First-principles data

Q: What does r2SCAN meta-GGA give for trigonal AuCuSn2 (No. 156) (+2% uniaxial strain along [0001])?
A: The density of electronic states g(E) within roughly 0.4 eV on either side of the Fermi level is 0.322 states/eV per atom and the axial stress under uniaxial loading (tensile positive) is 2.662 GPa.

Q: What does r2SCAN meta-GGA give for orthorhombic MnFe2Pd3Ni6 (No. 25)?
A: The density of electronic states g(E) within roughly 0.4 eV on either side of the Fermi level is 0.534 states/eV per atom, the degree of spin polarisation around E_F is -49.47 % and the maximum atom-resolved spin moment is 3.892 Bohr magnetons.

Task: estimate the DFT (PBE) result for monoclinic HfTi7Si8 (No. 6) (-2.4% uniaxial strain along [100], other dimensions held).
Answer: density of electronic states g(E) within roughly 0.4 eV on either side of the Fermi level 0.391 states/eV per atom, E_strained − E_unstrained 8.522 meV atom⁻¹ and axial stress under uniaxial loading (tensile positive) -7.687 GPa

Task: estimate the r2SCAN+rVV10 result for tetragonal Mn2FePd9 (No. 123) (remark: doubtful).
Answer: density of electronic states g(E) within roughly 0.4 eV on either side of the Fermi level 0.669 states/eV per atom and degree of spin polarisation around E_F -34.64 %

Task: estimate the SCAN result for monoclinic Sn3Si4C5Ge2 (No. 8) (at 3 GPa).
Answer: density of electronic states g(E) within roughly 0.4 eV on either side of the Fermi level 0.152 states/eV per atom

Q: What does r2SCAN meta-GGA give for monoclinic Nb4AsP3 (No. 5)?
A: The density of electronic states g(E) within roughly 0.4 eV on either side of the Fermi level is 0.241 states/eV per atom.

Task: estimate the DFT (PBEsol) result for triclinic CrPt2CoO4 (No. 2) (+2.4% biaxial strain in the (010) plane).
Answer: density of electronic states g(E) within roughly 0.4 eV on either side of the Fermi level 0.319 states/eV per atom, maximum atom-resolved spin moment 2.170 Bohr magnetons and mean in-plane stress (negative in compression) 9.707 GPa

Q: What does DFT (PBEsol) give for trigonal MoSiC2 (No. 156) (+3% biaxial strain in the (11-20) plane)?
A: The density of electronic states g(E) within roughly 0.4 eV on either side of the Fermi level is 0.464 states/eV per atom, the E_strained − E_unstrained is 25.61 meV atom⁻¹ and the mean in-plane stress (negative in compression) is 12.32 GPa.

Task: estimate the DFT (PBE) result for Bi8Se3S (P3m1) (+1.6% uniaxial strain along [0001]).
Answer: density of electronic states g(E) within roughly 0.4 eV on either side of the Fermi level 0.423 states/eV per atom and axial stress under uniaxial loading (tensile positive) 0.594 GPa

Task: estimate the RPBE result for TaNbC2 (P-6) (on the lattice of TaNbN2).
Answer: density of electronic states g(E) within roughly 0.4 eV on either side of the Fermi level 0.579 states/eV per atom

Q: What does DFT (PBE) give for orthorhombic PtSi (No. 62)?
A: The density of electronic states g(E) within roughly 0.4 eV on either side of the Fermi level is 0.255 states/eV per atom.

Task: estimate the r2SCAN meta-GGA result for orthorhombic Ta2W3Ge2Si8 (No. 42) (+2% biaxial strain in the (001) plane).
Answer: density of electronic states g(E) within roughly 0.4 eV on either side of the Fermi level 0.240 states/eV per atom, E_strained − E_unstrained 15.53 meV atom⁻¹ and mean in-plane stress (negative in compression) 8.504 GPa

Q: What does DFT-LDA give for TaMo3S4Se4 (P3m1) (-2% biaxial strain in the (0001) plane)?
A: The density of electronic states g(E) within roughly 0.4 eV on either side of the Fermi level is 0.234 states/eV per atom.

Task: estimate the DFT (PBEsol) result for FeTaO4 (P21/c) (remark: not the ground state).
Answer: density of electronic states g(E) within roughly 0.4 eV on either side of the Fermi level 0.404 states/eV per atom, degree of spin polarisation around E_F -56.67 % and maximum atom-resolved spin moment 3.928 Bohr magnetons
When FeTaO4 (P42/mnm) is measured, the ordered moment is 2.96 μB (for Fe, 77 K).

Task: estimate the DFT-LDA result for Li3Co2NiO6 (C2/m) (-1.6% biaxial strain in the (001) plane).
Answer: density of electronic states g(E) within roughly 0.4 eV on either side of the Fermi level 0.457 states/eV per atom, degree of spin polarisation around E_F 35.63 % and maximum atom-resolved spin moment 0.802 Bohr magnetons

Q: What does DFT (PBEsol) give for orthorhombic HfZr2NbO8 (No. 25) (-1.6% uniaxial strain along [001]) (remark: doubtful)?
A: The density of electronic states g(E) within roughly 0.4 eV on either side of the Fermi level is 0.255 states/eV per atom.

Q: What does DFT (PBE) give for cubic GaMn (No. 221) (remark: not the ground state; doubtful)?
A: The density of electronic states g(E) within roughly 0.4 eV on either side of the Fermi level is 1.154 states/eV per atom.

Q: What does DFT (PBEsol) give for Ti3Ta3Al2C4 (P-3m1) (+4.5% shear strain between [1-100] and [0001])?
A: The density of electronic states g(E) within roughly 0.4 eV on either side of the Fermi level is 0.313 states/eV per atom, the E_strained − E_unstrained is 12.72 meV atom⁻¹ and the shear stress σ_s is 7.054 GPa.

Q: What does LAK give for NbWV2O8 (Cmm2)?
A: The density of electronic states g(E) within roughly 0.4 eV on either side of the Fermi level is 0.187 states/eV per atom, the degree of spin polarisation around E_F is 29.65 % and the maximum atom-resolved spin moment is 1.675 Bohr magnetons.

Q: What does r2SCAN meta-GGA give for Fe (I4/mmm) (+2.4% biaxial strain in the (001) plane, other dimensions held)?
A: The density of electronic states g(E) within roughly 0.4 eV on either side of the Fermi level is 1.163 states/eV per atom, the maximum atom-resolved spin moment is 2.576 Bohr magnetons, the E_strained − E_unstrained is 13.23 meV atom⁻¹ and the mean in-plane stress (negative in compression) is 7.126 GPa.
Experimentally, unstrained Fe (γ, Fm-3m) has an ordered moment of 0.7 μB (for Fe, neutron diffraction).

Q: What does LAK give for monoclinic BaSr2Co3O6 (No. 5)?
A: The density of electronic states g(E) within roughly 0.4 eV on either side of the Fermi level is 0.147 states/eV per atom, the degree of spin polarisation around E_F is -99.87 % and the maximum atom-resolved spin moment is 2.581 Bohr magnetons.

Q: What does DFT (PBEsol) give for monoclinic VNbO4 (No. 4) (+3% uniaxial strain along [100], other dimensions held)?
A: The density of electronic states g(E) within roughly 0.4 eV on either side of the Fermi level is 0.446 states/eV per atom, the degree of spin polarisation around E_F is 76.96 %, the maximum atom-resolved spin moment is 1.656 Bohr magnetons, the E_strained − E_unstrained is 9.322 meV atom⁻¹ and the axial stress under uniaxial loading (tensile positive) is 9.496 GPa.

Task: estimate the WC result for rhombohedral Li8VO6 (No. 148) (at 9 GPa).
Answer: density of electronic states g(E) within roughly 0.4 eV on either side of the Fermi level 0.236 states/eV per atom, degree of spin polarisation around E_F 99.80 % and maximum atom-resolved spin moment 0.901 Bohr magnetons

Task: estimate the DFT-LDA result for tetragonal LiYZn6P5 (No. 107) (at 1.5 GPa).
Answer: density of electronic states g(E) within roughly 0.4 eV on either side of the Fermi level 0.243 states/eV per atom

Task: estimate the DFT (PBE) result for In2TeP (P4mm) (at 1 GPa).
Answer: density of electronic states g(E) within roughly 0.4 eV on either side of the Fermi level 0.192 states/eV per atom

Q: What does DFT (PBEsol) give for trigonal ZrWMo4N6 (No. 156) (+1.5% uniaxial strain along [1-100])?
A: The density of electronic states g(E) within roughly 0.4 eV on either side of the Fermi level is 0.418 states/eV per atom, the E_strained − E_unstrained is 3.193 meV atom⁻¹ and the axial stress under uniaxial loading (tensile positive) is 6.912 GPa.

Q: What does DFT (PBE) give for trigonal TaWCrC (No. 156)?
A: The density of electronic states g(E) within roughly 0.4 eV on either side of the Fermi level is 0.867 states/eV per atom and the energy difference ΔE with respect to the P-3m1 arrangement having 0% dissimilar-atom pairs is -7.381 meV atom⁻¹.

Task: estimate the DFT-LDA result for monoclinic Hf2ZrC3 (No. 11).
Answer: density of electronic states g(E) within roughly 0.4 eV on either side of the Fermi level 0.149 states/eV per atom

Task: estimate the BLYP result for monoclinic Ti5HfCN5 (No. 8).
Answer: density of electronic states g(E) within roughly 0.4 eV on either side of the Fermi level 0.373 states/eV per atom

Task: estimate the PBE+D3(BJ) result for monoclinic NbW3Se6Te2 (No. 6) (-1.6% uniaxial strain along [010]) (remark: doubtful).
Answer: density of electronic states g(E) within roughly 0.4 eV on either side of the Fermi level 0.291 states/eV per atom

Q: What does RPBE give for TaW2Mo3C6 (P3m1)?
A: The density of electronic states g(E) within roughly 0.4 eV on either side of the Fermi level is 0.286 states/eV per atom.

Q: What does DFT-LDA give for cubic AuO2 (No. 227) (remark: doubtful)?
A: The density of electronic states g(E) within roughly 0.4 eV on either side of the Fermi level is 0.901 states/eV per atom.